{"compound": "WMoN2", "space_group": "Amm2, #38", "method": "DFT-LDA", "calculated band gap [eV]": 0.0}
{"compound": "ZnSeO4 (zinc selenate)", "space_group": "I41/a, #88", "system": "lattice fixed to that of ZnMoO4", "method": "HSE06 hybrid DFT", "calculated band gap [eV]": 3.5}
{"compound": "Ni5Sb", "space_group": "Cmmm, #65", "method": "HSE06 hybrid DFT", "calculated band gap [eV]": 0.0}
{"compound": "K4SiGeP4", "space_group": "I222, #23", "method": "r2SCAN meta-GGA", "calculated band gap [eV]": 1.3}